Simulation summary

the reaction Ru(C6H6)(chd)* → Ru(cyclo[CCHCHCHCHCH])(chd)* + H* on Ru(0001) precovered with 10.1 H per nm², 1.59 nm² cell, chd: 1,3-cyclohexadiene by harmonic transition-state theory on r²SCAN+rVV10//rev-vdW-DF2 (remark: the same calculation in rev-vdW-DF2 missed its lab check on clean surfaces' barriers; the search may have missed a lower arrangement of the layer; may be too fast, as any rise to the separated fragments isn't counted) => 200 °C forward rate constant, log10(k/s⁻¹) 5.6, 300 °C forward rate constant, log10(k/s⁻¹) 6.9, 400 °C forward rate constant, log10(k/s⁻¹) 7.8
SiH2Br2* dissociation to SiHBr2* + H* at the (111) surface of molybdenum by harmonic transition-state theory on r²SCAN+rVV10//rev-vdW-DF2 (remark: the same calculation in rev-vdW-DF2 missed its lab check on barriers; it probably has a faster way to split; the saddle is mainly another motion than the bond's breaking; further bonds break past the saddle) => 200 °C forward rate constant, log10(k/s⁻¹) 12.6, 300 °C forward rate constant, log10(k/s⁻¹) 12.6, 400 °C forward rate constant, log10(k/s⁻¹) 12.6, base-10 logarithm of the per-site reverse rate constant in s⁻¹ at 300 °C and unit coverages -9.5, log10 of the reactive sticking probability at 300 °C 0.0